{"formula": "H-terminated Ge(111)", "case": "neutral S atom on Ge's site, periodic surface cell, 1.25 nm²", "xc": "r2SCAN+rVV10", "remark": "this method missed its lab check; includes a rearrangement of the surface", "ΔE_seg from layer 8 to layer 2 (negative values favour segregation) [eV]": -0.57, "segregation energy E(L3) − E(L8) [eV]": -0.03, "segregation energy to the fourth atomic layer, referenced to the eighth layer (negative if favorable) [eV]": 0.00}